Calculated properties

| Crystal | System | Functional | Remark | Result |
|---|---|---|---|---|
| reaction Ta(N(CH3)2)2(NH2)* → Ta(HN(CH3)2)(N(CH3)2)(NH)* on N-terminated ε-TaN(10-11) | - | optB88-vdW//rev-vdW-DF2 | this method puts whole depositions too far uphill | reaction energy (each species adsorbed separately) -0.14 eV |
| clean Ru(0001) surface | reaction HfCp(NMe2)3 → C11H22HfN3* + H* (by C-H scission; HfCp(NMe2)3 = (cyclopentadienyl)tris(dimethylamido)hafnium) at a full inhibitor layer of ethanethiol (bound by EtSH → C2H5S* + ½ H2; 6.3 per nm²), less one molecule per cell,, 1.57 nm² periodic slab model | r2SCAN+rVV10 | not checked against measurements; other bonds change too; the inhibitors move aside, over an unknown barrier | reaction energy (from the separated reactants to the adsorbed products) 0.58 eV |
| CH3C(CH2)N(ads) → CH2C(CH2)N(ads) + H(ads) on NiSi(111) with mixed Ni/Si termination | - | rev-vdW-DF2 | not checked against measurements; the surface itself rearranges | reaction energy (each species adsorbed separately) -0.33 eV |
| a-SiO2 (4.1 OH/nm²) | reaction O-H* + Ru(C6H6)(chd) → O-Ru(C6H6)(chd·H)* (Ru(C6H6)(chd) = (benzene)(1,3-cyclohexadiene)ruthenium) at a full inhibitor layer of acetic acid (bound by AcOH + OH* → C2H3O2* + H2O; 3.4 per nm²), less one molecule per cell,, 1.45 nm² periodic slab model | r2SCAN+rVV10 | not checked against measurements; a spectator ligand has slipped on or left its metal; one patch of a glass that a learned potential made; the slab has a lower form | reaction energy (from the separated reactants to the adsorbed products) 0.27 eV |
| clean Si(001)-2×1 with +3.0% in-plane biaxial strain | reaction Ge (adatom) + Si (top layer) → Ge (top layer) + Si (adatom) (an adatom's exchange into the top layer), 2.51 nm² simulation cell | HSE06-D3(BJ)//r2SCAN+rVV10 | not checked against measurements; a bare dimer is flat rather than buckled in some state; on this stretched face a flat dimer may be lower | reaction energy 0.65 eV; reaction energy (to the product, at the best site found) 0.38 eV |
| reaction Cu(cyclo[CH2CH2CHCHCH2CHCHCH])* → Cu* + cyclo[CH2CH2CHCHCH2CHCHCH]* on Al-terminated θ-CuAl2(001) | - | RPBE//rev-vdW-DF2 | this method puts whole depositions too far uphill; the surface itself rearranges | reaction energy (each species adsorbed separately) 0.18 eV |
| Rh(CH3)(CO)2* dissociation into Rh(CO)2* and CH3* on the Al/Rh-terminated RhAl(110) surface | - | RPBE//rev-vdW-DF2 | this method puts whole depositions too far uphill | reaction energy (each species adsorbed separately) -0.30 eV |
| clean Mo(110) surface | reaction C6H6 → C6H5* + H* (by C-H scission), 1.12 nm² periodic slab model | rev-vdW-DF2//r2SCAN+rVV10 | not checked against measurements | reaction energy (from the separated reactants to the adsorbed products) -2.51 eV |
| reaction NbH2Cp2* → NbH2(Cp)* + (Cp)* on Si-terminated NbSi2(10-12) | - | rev-vdW-DF2 | this method puts whole depositions too far uphill; the surface itself rearranges | reaction energy (each species adsorbed separately) -0.92 eV |
| reaction TiCpCl3* → TiCpCl2* + Cl* on Si-terminated TiSi(210) (axes b < c < a) | - | r2SCAN+rVV10//rev-vdW-DF2 | this method puts whole depositions too far uphill | reaction energy (each species adsorbed separately) -0.51 eV |
| elementary step SiBr2I* → SiBrI* + Br* on the Si-terminated (210) surface of HfSi (cell with b < c < a) | - | optB88-vdW//rev-vdW-DF2 | not checked against measurements | reaction energy (each species adsorbed separately) -0.44 eV |
| the reaction SiH2Br* → SiHBr* + H* on Si-terminated C49-TiSi2(021) (axes a < c < b) | - | rev-vdW-DF2 | not checked against measurements | reaction energy (each species adsorbed separately) -0.17 eV |